DFT-HSE06 gives NaSrLaWReO₈(AsO₄) in I-4 a theoretical bandgap of 4.26 eV.
derived from HSE06, and from the study of self-trapping (r2SCAN, with the carrier's self-interaction removed) predicts that Sr3Ga2Ge4O14 in P321 has a theoretical band-gap energy reduced by the depth of the small hole polaron level of 2.39 eV.
r2SCAN+rVV10 predicts that TiSnWO₇ in P2₁/c has a mean atomic volume of 11.5 Å3/atom.
DFT-r2SCAN predicts that KPdNb₃O₉(001) surface in Pnc2 (remark: may be polar) has a surface formation energy of 0.77 J/m².
DFT-r2SCAN predicts that the (10-1) surface of Ga2SiO5 in C2/c has a surface formation energy of 1.25 J/m².
DFT-PBEsol gives BaMg27B48 in P-62m a formation enthalpy of -0.11 eV atom⁻¹.
r2SCAN+U gives Sr₂MnO₃ in Pnma a mass per unit volume of 5.01 g/cc and an E_hull (compound itself excluded from the hull) of 74 meV per atom.
DFT-r2SCAN predicts that Ag₂CrO₄ in Fddd has a net magnetization of 0.00 μ_B/atom.
DFT-r2SCAN gives Sc₁₇RuTaMo₂O₃₆ in P1 a theoretical bandgap of 0.72 eV.
DFT-r2SCAN gives CsBa₃Sc₁₂Ge₄N₉ in P4/nmm a bulk modulus of 49 GPa.
DFT-r2SCAN gives the (100) surface of Ti3GaN in Pm-3m a surface formation energy of 1.66 J/m².
r2SCAN+U gives Sr₈MgV₃O₁₆ in C2/m a maximum local moment m_max of 0.73 Bohr magnetons, a magnetisation μ0M of 0.00 T and a magnetic energy difference ΔE = E_other − EFM (lowest-energy other order) of -1 meV per magnetic atom.
DFT-r2SCAN predicts that Bi₅Nb₃O₁₆ in P2 has a mean atomic volume of 14.2 Å3/atom.
DFT-PBEsol predicts that LaCo₂Al₉ in P6/mmm has a mean atomic volume of 16.9 Å3/atom.
DD-r2SCANH with spin-orbit coupling predicts that ZnPtTeO₆ in P312 has an excess of the smallest direct bandgap over the fundamental bandgap at the DD-r2SCANH level of 0.47 eV.
DFT-r2SCAN gives Li₆Zn₃Ga₂WS₁₂(001) surface in P222 a surface formation energy of 0.38 J/m².